Computed values

PBE0-D3(BJ)//ωB97X-D3(BJ) run on gas-phase ion-pair formation e⁻ + BBr3(OMe2) → BBr3⁻ + Me2O⁺ + e⁻ (remark: not checked against measurements) finished: thermodynamic threshold (T = 0 K) = 9.16 eV
optB88-vdW//r2SCAN+rVV10 run on hydroxylated monoclinic ZrO2(-111), with 4.5 bridging OH per nm², dicarbonyl(cyclopentadienyl)(ethyl)ruthenium adsorbed, 1.33 nm² cell (remark: not checked against measurements) finished: molecular E_ads, negative for exothermic adsorption = -0.95 eV
r2SCAN+rVV10 run on Si28B6P4O75 model of BPSG with three B and two P for every 14 Si, reaction P-O + HF → P-F + H-O of one molecule with one P-O bond, at one 1.56 Å bond picked as typical, with the attacked P bonded to 4 O, and the leaving O to 1 P and 1 Si at an angle of 151° to the bond, in the product (remark: the glass is a bond-switching model) finished: Bader charge on the attacked P atom = 3.79 e, q_Bader(leaving O) = -1.51 e, QTAIM charge of the molecule's F atom = -0.81 e, transferred-H Bader charge = 0.70 e
rev-vdW-DF2 run on the reaction Al(C2H5)Cl2* → Al(C2H5)Cl* + Cl* on Al-terminated Al3Ta(110) (remark: this method puts whole depositions too far uphill) finished: ΔEr (each adsorbed species calculated separately) = 0.47 eV
r²SCAN run on glassy In2O3, In atom (bonded to 4 O and 1 H; to 5 O without the defect; 1.60 Å from the defect) at an O vacancy holding one H (charge +1; as H on metal; the missing O was bonded to 3 In; nearest metals In at 1.6 Å, In at 2.2 Å, In at 2.4 Å, In at 3.1 Å and In at 3.8 Å) (remark: not checked against measurements; a learned potential made the glass; includes a lasting rearrangement of the glass; without the cell's charged background, about 0.2 eV higher per unit of positive charge; with the core hole its sign may differ) finished: ΔEB(In 1s, initial state) with respect to the pristine-film In average = 0.26 eV, initial-state In 1s core-level binding energy shift relative to the same atom in the defect-free structure = 0.41 eV
CCSD(T)//PBE0-D3(BJ) run on gas-phase reaction [AlH2(OMe)]2 → 2 AlH2(OMe) (remark: not checked against measurements) finished: reaction enthalpy for dissociation at 298 K = 248.6 kJ/mol
r2SCAN+rVV10 run on a free-standing (110) film of 8 cation layers cut from tetragonal (P42/nmc) HfO2, indexed on a 3.6 × 3.6 × 5.2 Å cell, with 2 H2O taken up on each face per 26 Å² cell (remark: not checked against measurements; it may have no barrier to the lower form; sensitive to the arrangement of H; only metastable; the k-mesh can miss a band edge) finished: ionisation energy (mean of both faces) = 5.90 eV, mean of the top- and bottom-surface EAs = 0.72 eV, computed E_gap (counting any surface states) = 5.18 eV
r2SCAN+rVV10 run on centrosymmetric orthorhombic (Pbcn) HfO2 with Gd dopants on 6.25% and Ta dopants on 6.25% of the metal sites, stress-free, one quasi-random Hf28Gd2Ta2O64 cell finished: effective number of nearest neighbors of Gd = 5.8, average bond length of Gd = 2.255 Å, effective number of nearest neighbors of Hf = 5.8, average bond length of Hf = 2.080 Å, effective number of nearest neighbors of Ta = 5.7, average bond length of Ta = 1.987 Å
optB88-vdW//rev-vdW-DF2 run on surface reaction AlCl2* + NiCl2* ⟶ AlCl3* + NiCl* on the Al/Ni-terminated NiAl(110) slab (remark: the same calculation in rev-vdW-DF2 missed its lab check; the saddle is only one stage's, and another may be higher; DFT didn't follow the whole path) finished: activation energy relative to the separately adsorbed reactants = 0.24 eV
BEEF-vdW on rescaled rev-vdW-DF2 geometries run on IrAl(110) slab with one W atom substituted at the Ir site 2.3 Å below its Al/Ir-terminated surface (remark: the same calculation in rev-vdW-DF2 missed its lab check on pure metals) finished: W_Ir defect formation energy with chemical potentials from solid W and solid Ir = 2.95 eV, segregation energy E_seg with respect to the same type of site at a depth of 4.4 Å (negative if this site is favoured) = -0.01 eV
ωB97X-D3(BJ) run on gaseous SnH⁻, triplet, anion of: tin monohydride finished: Sn–H distance = 1.801 Å
r²SCAN run on near-interface Al_Ga plus F in an a-Al2O3/a-InGaZnO4 stack, 0.4 Å into the amorphous InGaZnO4 from interface 1 (remark: one site in one model; a metastable level in HSE06; the glass itself may hold the carrier; includes a wider rearrangement of the stack; the same calculation in HSE06 missed its lab check) finished: Et − Ev (+1/0), a-InGaZnO4 = 1.00 eV, Et − Ev (0/-1), a-InGaZnO4 = 0.18 eV